r2SCAN gives a neutral Fe monovacancy (VFe) (site 1 of 4) in Fe13Co3 in P4/mmm (32-site supercell) (remark: doubtful) a net spin magnetization integrated over the cell of 77.63 Bohr magnetons. LDA gives Ba2Ag2SeTeF2 in P4mm a calculated largest eigenvalue gap in the neighborhood of the Fermi level of 1.085 eV and a calculated energy separation between the highest filled and lowest empty states of 1.085 eV. SCAN gives Cs2In2As2O in C2/m (remark: doubtful) a harmonic mean of the directional hole effective masses of 0.662 m_e. HSE06 gives an Au-for-Mo substitution (AuMo) in Chevrel-phase Mo3Se4 (1/12 substitution) a calculated energy separation between the highest filled and lowest empty states of 0.000 eV. r2SCAN+rVV10 predicts that a Cu-for-Ag substitution (CuAg) (6-fold site) in Ag2S in Cmcm (1/16 substitution) has a substitution energy of -0.05 eV. r2SCAN gives a neutral Y monovacancy (VY) (site 1 of 2) in Y3Sc2InN6 in P-3m1 (48-site supercell) an average displacement of first-nearest-neighbor atoms away from the defect site of 0.149 Å and a maximum displacement of a host atom from its unrelaxed position of 0.154 Å. r2SCAN gives a Bi-for-Sn substitution (BiSn) in Cu2Sn in P4/nmm (1/8 substitution) a near-Fermi-level density of states (DOS, window half-width ≈ 0.4 eV) of 0.308 states/eV per atom. r2SCAN gives a Sc-for-Ta substitution (ScTa) in TaSi2 in P3_112 (1/9 substitution) a unit-cell edge length a of 4.790 Å, a c of 6.595 Å, a ⟨dNN⟩ (dopant site, 10-fold coordination) of 2.722 Å and a change in cell volume per atom of 1.047 %. PBEsol predicts that a Pd2Ag2Al(110) slab in I4/mmm (film 4.1 angstroms in thickness) (remark: doubtful) has a near-Fermi-level density of states (DOS, window half-width ≈ 0.2 eV) of 0.420 states/eV per atom. PET-OMat-S (machine-learned potential) gives an YbZn2As2(11-20) slab in P-3m1 (film 8.3 angstroms in thickness) a surface energy per unit area of 0.60 J m-2. r2SCAN gives CdAlSbSe in R3m a cell volume per atom of 29.0 Å³/atom. HSE06 gives a Cd-for-Au substitution (CdAu) in Sc4Ir2Au in R-3m (1/4 substitution) a near-Fermi-level density of states (DOS, window half-width ≈ 0.4 eV) of 0.456 states/eV per atom.